LiPbLuSe3 in C2/m
functional: DFT-r2SCAN
mean Li Bader volume: 4.0 Å^3
mean Pb Bader volume: 25.4 Å^3
mean Lu Bader volume: 14.6 Å^3
mean Se Bader volume: 34.6 Å^3

Ca2Co3Ga9 in C2/c
functional: DFT-r2SCAN
mean Ca Bader volume: 12.7 Å^3
mean Co Bader volume: 14.8 Å^3
mean Ga Bader volume: 16.6 Å^3